Crystal & Space group & System & Theory & Remark & Result \\
\hline
MgZn3Se4 & P-43m & Sn on Se's site, an ordered alloy & r2SCAN & this charge state isn't settled & Sn–Se nearest-neighbour bond length for charge +4 2.71 Å; Sn off-site displacement, q = +4 1.71 Å; Sn–Se nearest-neighbour bond length for charge +3 2.84 Å; Sn off-site displacement, q = +3 1.38 Å; Sn–Zn nearest-neighbour bond length for charge +2 2.63 Å; Sn off-site displacement, q = +2 1.04 Å \\
m-zirconium oxide & - & Se at the O position (Se$_{O}$), charge +3, spin 1/2, on the O site with 3 Zr at a mean 2.09 Å, about C1 symmetry, nucleus: Se with 2 O at 1.90 to 2.04 Å and 4 Zr at 2.58 to 3.03 Å, part of the defect and with the most spin & HSE06 & this charge is never the stable one; the isotropic part lacks core polarization; in a test radical the isotropic part was over 25% off the all-electron value & selenium-77 hyperfine interaction tensor eigenvalue closest to zero 574 MHz; intermediate-magnitude principal value of the ⁷⁷Se hyperfine tensor 609 MHz; largest-magnitude principal value of the ⁷⁷Se hyperfine tensor 1424 MHz \\
3C-gallium monophosphide & - & P vacancy next to Mg at the Ga position (V$_{P}$–Mg$_{Ga}$), spin-1/2 center with charge -1, near-Cs symmetry & PBEsol on HSE06 geometries & - & total spin population on the Ga atoms 0.59 electrons; total spin population on the Mg atoms 0.05 electrons; total spin population on the P atoms 0.36 electrons \\
the reaction SiHCl3* → SiCl3* + H* on Si/Ti-terminated Ti5Si3(0001) & - & - & RPBE//rev-vdW-DF2 & not checked against measurements; the program warned about an electronic state & reaction energy at infinite separation of the adsorbed species -1.26 eV \\
cleavage of the Si–N bond in the silicon nitride model cluster Si(NH$_2$)$_2$(OH)-N(SiH$_3$)$_2$ by aqueous HF$_2$⁻ in the presence of NH$_4$⁺ & - & 3 more waters included explicitly, 1 mol dm⁻³ etchant with its components already associated, proceeds associatively & PBE0-D3(BJ)/SMD//B3LYP-D4 & this method missed its lab check & Gibbs free energy of the reactant complex relative to the separated reactants at 25 °C -1.1 kJ/mol; Gibbs free energy of the first transition state (Si-F bond formation) relative to the separated reactants at 25 °C 30.7 kJ/mol; relative free energy ΔG of the adduct IM1 at 25 °C (separated reactants taken as zero) -20.0 kJ/mol; Gibbs free energy of TS2 (2 H transfers) relative to the separated reactants at 25 °C 14.5 kJ/mol; Gibbs free energy of the second intermediate (adduct) relative to the separated reactants at 25 °C -22.7 kJ/mol; Gibbs energy ΔG of transition state 3 (silicon–fluorine bond formation) at 25 °C with respect to the reactants at infinite separation 20.5 kJ/mol \\
oxygen-assisted abstraction Ir(CH$_2$CHCH$_2$)(CO)$_3$* + O* → Ir(CH$_2$CCH$_2$)(CO)$_3$* + OH* on Ir(211) precovered with 7.7 O per nm² & - & surface cell area 1.82 nm² & RPBE//rev-vdW-DF2 & an adsorbed state may be short-lived; it may split as it lands; the barrier may be too high, as the path starts above the reactants' lowest state & activation barrier from reactants adsorbed at infinite separation 2.60 eV \\
CHOH adsorbate on Ru(0001) with an existing adlayer of 1.9 C5H4Me per nm² & - & surface cell area 1.59 nm² & optB88-vdW//rev-vdW-DF2 & the same calculation in rev-vdW-DF2 missed its lab check on clean surfaces; an adsorbed state may be short-lived & ΔE$_f$ (vs. CH$_4$(g), H$_2$O(g), H$_2$(g)) 1.21 eV \\
tetragonal Ti$_2$CN & No. 141 & Cl in an interstitial position (Cl$_{i}$), Cl replaces C and the displaced C goes off-lattice (lowest-energy site), neighbours 6 Ti/8 N/1 C & r2SCAN & - & closest Cl-Ti contact 2.36 Å; closest Cl-N contact 2.97 Å; closest Cl-C contact 3.02 Å; distance from Cl to the nearest ideal C lattice site (vacant) 0.05 Å \\
Ge(111):Cl (1 ML Cl on the top Ge atoms) after adsorption of 1.6 O per nm² & - & reaction O(g) → O(surface), 1.25 nm² surface cell & HSE06//r2SCAN+rVV10 & r2SCAN+rVV10 missed its lab check on metals; a rebuilt layer, which a real surface needn't reach & average reaction energy from zero to this coverage -4.36 eV \\
reaction RhCp(CO)2* → RhCp(CO)* + CO* on Rh(100) & - & - & harmonic transition-state theory on rev-vdW-DF2 & this method missed its lab check on barriers; a ligand is bound by another atom than usual; an adsorbate's ring lies on the surface, and has nearly left its metal & 300 °C reverse rate constant per site at unit coverages, log10(k/s⁻¹) 8.4 \\
HF on the Al/Ru-terminated (110) surface of RuAl & - & - & RPBE//rev-vdW-DF2 & the same calculation in rev-vdW-DF2 missed its lab check on binding energies & Gibbs free energy change on adsorption (harmonic) at 200 °C and 10 Pa 0.87 eV; Gibbs free energy change on adsorption (harmonic) at 300 °C and 10 Pa 1.06 eV; Gibbs free energy change on adsorption (harmonic) at 400 °C and 10 Pa 1.25 eV \\
w-aluminium nitride & - & As at the Al position (As$_{Al}$), charge +1, spin 1/2, about Cs symmetry, nucleus: Al with 4 N at 1.88 to 1.90 Å, 8.01 Å from the atom with the most spin, mean of 2 alike & HSE06 & this charge is never the stable one; rough, as it's sensitive to the k-mesh; the isotropic part lacks core polarization & ²⁷Al Fermi contact coupling A$_{iso}$ 5.80 MHz; ²⁷Al anisotropic hyperfine constant b (A∥ = a + 2b) 0.28 MHz \\
the aqueous cleavage of the Si-H bond of Si(OH)-H on an edge of a ten-atom cage cut from silicon and capped with H, as on a (100) face (a cluster model of silicon) by NH2O⁻ & - & 3 further explicit waters, etchant at 1 mol/L, associative path & LC-ωPBE-D3(BJ)/SMD//B3LYP-D4 & this method missed its lab check & effective activation Gibbs energy at 25 °C (maximum rise above the lowest preceding minimum, reactants included) 52.4 kJ/mol; log10(k$_{Eyring}$/s⁻¹) per bond at 25 °C with 1 mol/L etchant 3.6 \\
third intermediate in the aqueous cleavage of the Si-O bond of SiF3-OSi(OH)F2 (a cluster model of SiO2) by water (helped by H3PO4) & - & 3 further explicit waters, etchant at 1 mol/L, associative path; at this point: adduct & ωB97M-V/SMD//B3LYP-D4 & - & Wiberg bond index (WBI) for the Si-O bond to the departing group 0.33; net atomic charge of the silicon centre from intrinsic atomic orbitals 2.04 e; IAO-derived partial atomic charge on the O being displaced -0.88 e \\
second intermediate in the aqueous cleavage of the Ti-O bond of Ti(OH)3-OTi(OH)3 (a cluster model of TiO2) by acetic acid & - & 3 further explicit waters, etchant at 1 mol/L, a path on which the metal first binds the new group; at this point: with the bond whole and a new group other than water on the metal & ωB97M-V/SMD//B3LYP-D4 & - & Wiberg bond index (WBI) for the Ti-O bond to the departing group 0.45; net atomic charge of the titanium centre from intrinsic atomic orbitals 1.49 e; IAO-derived partial atomic charge on the O being displaced -0.82 e \\
orthorhombic IrSi (iridium monosilicide) & No. 62 & Sb in an interstitial position (Sb$_{i}$) & optB86b-vdW on r2SCAN geometries & not checked against measurements; it pushes an atom of Si off its site & dissolution energy of Sb, referenced to bulk Sb 2.86 eV \\
gaseous dichlorodimethylsilane (SiMe2Cl2) & - & C atom (bonded to 3 H and Si; one of 2 alike), isolated molecule & CCSD(T) with a fixed core hole on r2SCAN+rVV10 geometries & - & carbon 1s core-electron binding energy shift (ΔCEBE) from C bonded to 4 H in gaseous CH$_4$ -0.33 eV \\
amorphous In-Ga oxide (In:Ga = 3:1) & - & In atom (bonded to 5 O at 2.07 to 2.19 Å), defect-free, quenched sample 7 & LAK on r2SCAN geometries & such values missed their lab check, which had only other elements; a learned potential made the glass & ¹¹⁵In nuclear quadrupole coupling constant (C_Q) 350 MHz \\
a-HfO$_2$/a-InGaZn$_4$O$_7$ stack & - & O atom (bonded to 1 H at 0.97 Å, 1 Zn at 1.96 Å and 1 Hf at 2.18 Å; bonded to the added H; 0.7 Å into the amorphous InGaZn4O7 from the interface) at an O vacancy with added 2 H (charge +4; 2.0 Å into the amorphous InGaZn4O7 from the interface) in a stack & PBEsol ΔSCF on HSE06 geometries & atoms' shifts narrowly missed their lab check; one small model of the interface; includes a wider rearrangement of the stack; the passivant doesn't stay bonded at the defect & O 1s chemical shift from the average binding energy in the bulk-like region of the amorphous InGaZn$_4$O$_7$ in the absence of the defect 1.40 eV; O 1s binding energy shift due to initial-state effects, relative to the line averaged over the interior of the amorphous InGaZn$_4$O$_7$ before the defect is introduced 0.67 eV; O 1s CLS, screening part (ref. mean line inside defect-free a-InGaZn$_4$O$_7$) 0.73 eV \\
zinc-blende InP & F-43m & P on In's site next to S on P's site, charge +1, C3v symmetry, local vibrational mode: the highest of 6 found about its light atoms, 2-fold degenerate & r2SCAN & further local modes may be missing & kinetic energy distribution (KED) fraction for the P atom in the defect 0.45; maximum single-atom fractional contribution to the kinetic energy of the mode among the 3 phosphorus atoms 2.27 Å from the defect's phosphorus atom 0.17; E$_{kin}$(atom)/E$_{kin}$(mode) for P at 2.27 Å from the defect P (rank 2 of 3 such atoms, largest share first) 0.17; fraction of the mode's kinetic energy on one P atom 2.27 Å from the defect P (3rd largest among 3 such atoms) 0.17 \\
CHOH adsorbed on Mo(321) with a precoverage of 1.2 C$_6$H$_6$ nm⁻² & - & surface cell area 1.67 nm² & RPBE//rev-vdW-DF2 & the same calculation in rev-vdW-DF2 missed its lab check on clean surfaces & ΔE$_f$ (vs. CH$_4$(g), H$_2$O(g), H$_2$(g)) 1.62 eV \\
polar orthorhombic (Pca21) ZrO2 with Ca on 6.25% of the cation sites and Mo on 6.25% of the cation sites & - & stress-free, one quasi-random Zr28Ca2Mo2O64 cell, uniform polarization reversal through the tetragonal structure & r2SCAN & the same calculation in r2SCAN+rVV10 missed its lab check; probably an upper bound; real films switch at far lower fields & theoretical intrinsic coercivity from the steepest slope of the polarization-reversal path, forward 8.0 MV/cm; E$_c$,int from the path's maximum slope, backward direction 9.5 MV/cm \\
gas-phase dissociation Y(iPr-fmd)3 → Y(iPr-fmd)2 + iPr-fmd & - & iPr-fmd: N,N'-diisopropylformamidinato & r2SCAN-D4//ωB97X-D3(BJ) & not checked against measurements & bond dissociation energy D_0 4.97 eV \\
a shorted capacitor of polar (Pca21) Hf0.5Zr0.5O2 (001) between Ti-ended TiN(111) electrodes & - & 8 cation planes thick, ordered alloy, rock-salt TiN strained to fit the film, abrupt single-domain model, polarization counted from cubic fluorite, with 1 O removed for each outermost cation at its top interface, polarized away from the top interface & spin-polarized r2SCAN+rVV10 on geometries relaxed without spin & the same calculation in HSE06 missed its lab check; the film became distorted at an interface & electron SBH at the interface on the head side of the polarization vector 0.41 eV \\
hexagonal HfB$_2$ (hafnium diboride) & No. 191 & migration of the Ti interstitial & PBEsol on r2SCAN geometries & not checked against measurements & E$_m$ in the (001) plane 0.62 eV; migration barrier in all three dimensions 0.63 eV; true interstitial energy above the ground-state configuration on a host lattice site 0.08 eV; interstitial migration energy E$_m$ along a path that never takes a substitutional site 0.55 eV \\
monoclinic Al$_3$YN$_4$ & No. 8 & Nb at the Al position (Nb$_{Al}$), atomically ordered alloy, substitution at the 2a Wyckoff site, 4 neighbouring N atoms, average site–N distance 1.95 Å & r2SCAN & - & Bader charge on Nb for defect charge state q = +2 2.37 e; Bader charge on Nb for defect charge state q = +1 2.06 e; Bader charge on Nb for defect charge state q = 0 1.72 e \\
GaN (space group P63mc) doped with 2.7×10²¹ cm⁻³ Sb (6.25% of the N sublattice) & - & periodic neutral impurities, r2SCAN lattice of the undoped host, spin-orbit coupling neglected & r2SCAN & not checked against measurements & free carriers per dopant in the host bands 0.00 \\
In atom dissolved interstitially in amorphous Y$_2$O$_3$ & - & q = +2, ensemble mean over amorphous models, lowest-energy site in each & r2SCAN & a learned potential made the glass & net Bader charge of In 1.26 e; total magnetic moment 1 μ_B \\
entrance-channel complex of the gas-phase abstraction Sc(N(CH$_3$)$_2$)3 + CH$_3$ ⟶ Sc(CH$_3$NCH$_2$)(N(CH$_3$)$_2$)2 + CH$_4$ & - & spin-1/2 state & ωB97X-D3(BJ) & - & ΔS(298 K, 1 bar) relative to separated reactants -131.7 J/(mol K); r_Sc–C (extra reactant–reactant bond) 2.23 Å; Mayer bond order of the extra scandium–carbon bond connecting the two reactant fragments 0.97; net charge of the first reactant fragment from Hirshfeld population analysis 0.31 e; net unpaired spin population on the atoms from the first reactant 1.00 \\
cubic La2O3 & Ia-3 & interstitial Ta & DD-RSH-CAM & a lower state may be missing; spin-orbit coupling matters here, and is left out; less sure for a partly filled d or f shell; r2SCAN misplaces the host's 4f levels; an unsure finite-size correction; a charge may not be stable; the host's gap may be too wide; this method missed its lab check & (+5/+4) transition level above the valence band 4.23 eV; (+5/+4) transition level below the conduction band 1.98 eV \\
anatase (titanium(IV) oxide) & - & N at the O position next to N at the O position (N$_{O}$–N$_{O}$), charge +4, C2 symmetry, local vibrational mode: the only one, mainly a stretch of N-N & PBEsol at r2SCAN's lattice & its lab check passed, but had no case like this & harmonic wavenumber 2260 cm⁻¹ \\
diamond cubic Si & Fd-3m & Pt on Si's site next to Sn on Si's site, charge -1, spin 1/2, about C1 symmetry, nucleus: Pt with 3 Si at 2.31 Å and 1 Sn at 2.56 Å, part of the defect and with the most spin & HSE06 & transition-metal guests' couplings missed their lab check; sensitive to the k-mesh; rough, as it's sensitive to the k-mesh; the orbital term is left out, and may be large & ¹⁹⁵Pt dipolar hyperfine constant A$_{dip}$ (A$_∥$ = A$_{iso}$ + 2A_dip) 279 MHz \\